Task: estimate the r2SCAN meta-GGA result for Li3 Pt1 (P6₃/mmc).
Answer: formation energy per atom -0.39 eV/atom

Q: What does r2SCAN meta-GGA give for H1 Nb1 O6 W1 (P1)?
A: The formation energy per atom is -2.31 eV/atom.